Calculated properties

PBEsol at r2SCAN's lattice predicts that a P atom occupying a Si lattice site next to a Mg atom occupying a Si lattice site (P_Si–Mg_Si) in 4H-silicon carbide (space group No. 186) (4H polytype, +1 charge state, C1 symmetry) has a shortest P–C bond length at the defect of 1.743 Å.
harmonic transition-state theory on RPBE//rev-vdW-DF2 predicts that the reaction Ir(EtCp)(chd)* → Ir(cyclo[C(CHCH3)CHCHCHCH])(chd)* + H* on Ir(211) precovered with 5.5 H per nm² (1.82 nm² cell, chd: 1,3-cyclohexadiene) (remark: an adsorbate's ring lies on the surface, and has nearly left its metal; may be too fast, as any rise to the separated fragments isn't counted) has a decadic logarithm of the forward rate coefficient in s⁻¹ at 200 °C of 4.1, a decadic logarithm of the forward rate coefficient in s⁻¹ at 300 °C of 5.6 and a decadic logarithm of the forward rate coefficient in s⁻¹ at 400 °C of 6.6.